First-principles data

Q: What does r2SCAN+rVV10 shifted to the HSE06 gap give for monoclinic Rb₄AuI₂Br (P2/m)?
A: The n(0) is 1.78, the ion-clamped dielectric constant is 3.19, the 589 nm refractive index is 1.85, the long-wavelength Δn is 0.007, the birefringence at a wavelength of 589 nm is 0.011 and the reciprocal dispersive power is 16.